At the DFT-PBEsol level, C54 TiSi2 (space group Fddd) (at 2 GPa) shows an electron-phonon coupling constant λ of 0.265 and a mean free path of electrons at 300 K of 12.88 nm.